DFT results

Within r²SCAN+rVV10, polar orthorhombic (Pca21) Hf0.5Zr0.5O2 with Ba on 6.25% of the cation sites and Nb on 12.5% of the cation sites (stress-free, one quasi-random Hf13Zr13Nb4Ba2O64 cell) (remark: not checked against measurements) is found to have a K_VRH of 183 GPa and a Hill shear modulus, GH of 96 GPa.
monoclinic P21/c HfO2 co-doped with Al (12.5%) and W (6.25%) on the cation sublattice (stress-free, one quasi-random Hf26Al4W2O64 cell) was studied in r²SCAN+rVV10 (remark: not checked against measurements), where its K_VRH equals 210 GPa and its Hill shear modulus, GH equals 89 GPa.
Within r²SCAN+rVV10, tetragonal (P42/nmc) Hf0.25Zr0.75O2 with La on 6.25% of the cation sites and compensating vacancies on 1.56% of the O sites (stress-free, one quasi-random Zr23Hf7La2O63 cell) (remark: not checked against measurements) is found to have a K_VRH of 171 GPa and a Hill shear modulus, GH of 55 GPa.
Within PBEsol, polar orthorhombic (Pca21) Hf0.75Zr0.25O2 with Gd on 12.5% of the cation sites and compensating vacancies on 3.12% of the O sites (stress-free, one quasi-random Hf21Zr7Gd4O62 cell) (remark: not checked against measurements) is found to have a K_VRH of 201 GPa and a Hill shear modulus, GH of 86 GPa.
6.25 cat.% Y + 3.12 cat.% Ce co-doped tetragonal HfO2 (P42/nmc) with compensating O vacancies on 1.56% of O sites (stress-free, one quasi-random Hf29Y2CeO63 cell) was studied in r²SCAN+rVV10 (remark: not checked against measurements; the tetragonal cell is distorted, and is tetragonal only on average), where its K_VRH equals 165 GPa and its Hill shear modulus, GH equals 59 GPa.
the polar orthorhombic Pca21 phase of HfO2 with sulfur on 6.25% of the anion sites (stress-free, Hf32O60S4 cell) was studied in r2SCAN (remark: not checked against measurements), where its K_VRH equals 205 GPa and its Hill shear modulus, GH equals 96 GPa.